Simulation summary

Formula, Case, Method, Remark, Polar displacement ratio u_mid/u_bulk (mid-film component along u_bulk) [%], mid-film cation–anion polar displacement (in-plane magnitude) [angstrom], out-of-plane cation–anion polar displacement magnitude δ_⊥ at the film center [angstrom]
"freestanding (110)-oriented Hf0.5Zr0.5O2 thin film 8 cation layers thick, cut from the ferroelectric orthorhombic Pca2_1 phase", "polar axis c, Hf and Zr in alternate planes, at -3% biaxial strain, bare", r2SCAN+rVV10, not checked against measurements; it may have no barrier to the lower form; only metastable, 94, 0.305, 0.000